Relaxed structures from a DFT study of the gas-phase ligand exchange CrO2Cl2 + Al(N(CH3)2)3 → CrO2(N(CH3)2)Cl + Al(N(CH3)2)2Cl

They can include metastable forms and fragments. Learned potentials proposed many of the starting structures.

A free molecule (2 C, 1 Cl, 1 Cr, 6 H, 1 N and 2 O atoms, singlet), relaxed in ωB97X-D3(BJ):
13
pbc="F F F"
Cr -1.476 -0.398 0.674
C 0.199 0.961 -1.137
H -0.788 1.314 -1.461
H 0.738 0.532 -1.999
H 0.775 1.821 -0.753
N 0.062 -0.038 -0.09
C 1.304 -0.677 0.316
H 1.826 -1.08 -0.569
H 1.102 -1.489 1.025
H 1.958 0.066 0.804
Cl -1.643 0.967 2.337
O -2.611 -0.126 -0.341
O -1.446 -1.854 1.193
